Calculated properties

1. Co2GeZn(10-12) (P-6m2): r2SCAN meta-GGA surface energy per unit area 1.26 J m⁻²